Computed values

DD-PBE0 on r²SCAN geometries gives an extra Cu atom in amorphous As2Se3 (mean over cells' lowest sites) (remark: not checked against measurements; a learned potential made the glass; the guest binds to a flaw of the glass in some cells) a charge-state transition level (+/−) referenced to the VBM of 0.96 eV.
r²SCAN with HSE06 band edges predicts that interstitial Cu in rutile MgF2 in P42/mnm (remark: a lower state may be missing; less sure for a partly filled d or f shell; a charge may not be stable; an unsure finite-size correction; the carriers may be the host's own; the host's gap may be too narrow) has a charge-state transition level (3+/2+) referenced to the VBM of 0.29 eV and a charge-state transition level (3+/2+) under the CBM of 9.18 eV.
r²SCAN+rVV10 with spin–orbit coupling predicts that Ga on Se's site in free-standing monolayer GaSe (remark: such values missed their lab check) has a charge-state transition level (0/−) referenced to the VBM of 1.29 eV, a charge-state transition level (0/−) under the CBM of 1.28 eV and a defect level ε(0/-1) with respect to the vacuum level of -4.77 eV.
HSE06 gives Cu$_{Hf}$ in monoclinic ordered Hf$_{0.5}$Zr$_{0.5}$O$_2$ in Pc, No. 7 (an ordered alloy, in its lowest form at each charge) (remark: not checked against measurements) a charge-state transition level (−/2−) referenced to the VBM of 1.42 eV, a pressure dependence of the (-1/-2) level above E$_V$, d(E$_T$ − E$_V$)/dP of 17 meV/GPa and a pressure coefficient of the (-1/-2) transition level relative to the conduction band, as depth below the CBM of -6 meV/GPa.
DD-PBE0 on r²SCAN geometries gives an Al atom dissolved interstitially in amorphous SiBCN with 8% H content (mean over cells' lowest sites) (remark: not checked against measurements; the glass is a bond-switching model; the guest binds to a flaw of the glass in some cells; a charge between them is left out, as it didn't stay on the guest) a charge-state transition level (3+/+) referenced to the VBM of 0.95 eV.
HISS gives the N$_{O}$–V$_{O}$ pair in monoclinic ZnGaInO$_4$ in P2/m, No. 10 (with its cations ordered, on the O site with 2 Ga + 2 Zn neighbours at a mean 1.99 Å and the O site with 2 Ga + 2 Zn neighbours at a mean 2.03 Å, net spin 1 μB at charge 0 and 0 μB at charge -1) (remark: one charge is never the lowest (negative U); this method missed its lab check) a charge-state transition level (0/−) referenced to the VBM of 3.50 eV and a charge-state transition level (0/−) under the CBM of 0.54 eV.
HISS predicts that V$_{In}$ in zinc-blende InP in F-43m, No. 216 (net spin 2 μB at charge -1 and 1 μB at charge -2) (remark: the same atoms are lower as another defect; the spin is unsure; this method missed its lab check) has a charge-state transition level (−/2−) referenced to the VBM of 0.96 eV and a charge-state transition level (−/2−) under the CBM of 0.77 eV.
PBEsol on r²SCAN geometries gives an isolated Cu atom dissolved in a-SiO$_2$ (OH:Si = 1:6) (mean over cells' lowest sites) (remark: not checked against measurements; the glass is a bond-switching model) a charge-state transition level (2+/+) referenced to the VBM of 0.08 eV and a charge-state transition level (+/−) referenced to the VBM of 3.67 eV.